Computed values

## MnNi5 (#189)
MEAM (force field) results
Hill shear modulus: 80.81 GPa
E_Hill: 211.6 GPa
elastic stiffness constant C11: 305.9 GPa
elastic stiffness constant C12: 146.1 GPa
elastic stiffness constant C13: 106.1 GPa
elastic stiffness constant C33: 332.4 GPa

## WZnAl2 (#119)
LDA results
mean atomic volume: 14 Å³ per atom

## Cd2TaN3 (#12)
HSE06 results
smallest first-neighbour distance of nitrogen: 2.070 angstrom
longest N–X distance (X = first-shell neighbor): 2.471 angstrom

## Rb3NbO4 (I-42m), +4.5% biaxial strain in the (100) plane
GGA-PBEsol results
remark: doubtful
m_h* (harmonic average over directions): 3.632 m₀

## CoCu (P-3m1)
EAM (force field) results
elastic stiffness constant C11: 220.9 GPa
elastic stiffness constant C12: 90.58 GPa
elastic stiffness constant C13: 55.49 GPa
elastic stiffness constant C33: 258.1 GPa
elastic stiffness constant C44: 29.38 GPa

## Ga5As2P3 (#119)
r²SCAN results
theoretical density: 4.632 g/cm³
mean distance to the closest neighbouring atom: 2.391 angstrom
cell length a: 3.916 angstrom
lattice parameter c: 27.64 angstrom
⟨d⟩ from the P site to its 4 NNs: 2.374 angstrom

## Ga3Al2As4Sb (#8), lattice parameters set to Ga3Al2P4Sb values
GGA-PBEsol results
m_h* (harmonic average over directions): 0.184 m₀

## CsKGe2H6 (#6)
r²SCAN+rVV10 results
CBM effective mass: 0.67 m₀

## In2PAs (#156)
r²SCAN results
elastic stiffness constant C33: 125.1 GPa
elastic stiffness constant C44: 25.73 GPa
Voigt-Reuss-Hill Poisson ratio ν_VRH: 0.286
H_V (empirical estimate): 4.713 GPa
longitudinal wave velocity of the polycrystalline aggregate: 4.497 km/s
transverse elastic wave velocity in the polycrystal: 2.463 km/s

## Cr2N (#141)
r²SCAN results
remark: doubtful
formation energy per atom: -0.2 eV atom⁻¹
experimental value: Cr2N (P-31m): formation enthalpy -114.7 kJ/mol (298 K)

## In2Ga2SnO8 (#12)
MACE-MPA-0 (machine-learned potential) results
remark: doubtful: it relaxed to a cell whose proportions differ from the given one's by over 8%
Hill shear modulus: 37.61 GPa
E_Hill: 98.24 GPa
Voigt-Reuss-Hill Poisson ratio ν_VRH: 0.306
longitudinal wave velocity of the polycrystalline aggregate: 4.745 km/s
transverse elastic wave velocity in the polycrystal: 2.509 km/s
Debye temperature from elastic constants: 353.6 K

## HfCoIn5 (#123)
PET-OMat-S (machine-learned potential) results
mean atomic volume: 21 Å³ per atom

## double perovskite La2ZnIrO6, 2.5 GPa
r²SCAN results
magnetic moment per atom: 0.1 μ_B/atom

## K2PdH3Cl (#38)
GGA-PBEsol results
remark: doubtful
m_h* (harmonic average over directions): 0.888 m₀

## CdZnSnO4 (P2/m)
r²SCAN results
cell length a: 5.342 angstrom
cell parameter along the b axis: 3.130 angstrom
lattice parameter c: 10.08 angstrom
theoretical density: 7.109 g/cm³
mean distance to the closest neighbouring atom: 2.070 angstrom
β (conventional cell): 91.36 deg

## SrVAlS4 (#125)
GGA-PBEsol results
lowest zone-center optical phonon frequency (negative if imaginary): 53.33 cm-1

## GeSb2Te4 (#160), uniaxial strain ∥ [11-20]: +2.4%, transverse dimensions constant
rev-vdW-DF2 results
remark: doubtful: the gap is so narrow that the bands may be inverted
m_h* (harmonic average over directions): 0.201 m₀

## ZnVAlO4 (#74), (110)-layered antiferromagnetic order
GGA-PBEsol results
magnetic moment per atom: 0.0 μ_B/atom

## BeMnS2 (#122)
GGA-PBEsol results
remark: doubtful: two programs disagree under PBEsol
CBM effective mass: 2.48 m₀

## Rh3Co4Ru (#8)
PBEsol+DMFT results
largest local d moment surviving at long times in the paramagnet: 0.752 μ_B
highest instantaneous on-site magnetic moment of the d electrons: 1.670 μ_B
effective mass enhancement: 1.776

## NaClF (#139), under biaxial strain of -0.8% in the (110) plane
GGA-PBEsol results
CBM effective mass: 0.88 m₀

## Ti5Pt4Al (#123)
BLYP results
remark: doubtful: it includes the strain energy of another functional's geometry
formation energy per atom: -0.8 eV atom⁻¹

## HgZn4S2Te3 (#8), (001)-plane biaxial strain: -2.25%, cell clamped out of plane
HSE06 results
calculated band gap: 1.6 eV

## SrCaO2 (#164), ordered, space group P-3m1, 12% unlike pairs
GGA-PBEsol results
relative energy taking the P-3m1 atomic ordering with 25% unlike-species pairs as zero: 0.673 meV/atom